Crystal, Space group, Theory, Result
CuMnPt2O7, P-1, r²SCAN+U, energy of formation -0.99 eV/atom
Y₃N₂S, #164, GGA-PBEsol, net moment 0.00 μB/atom
GaSi₄As, #186, r²SCAN+rVV10, density 3.41 g/cm³; energy above competing phases 39 meV/atom; cohesive energy 4.33 eV/atom
BaGeSb₂, #122, HSE06+D3, net moment 0.00 μB/atom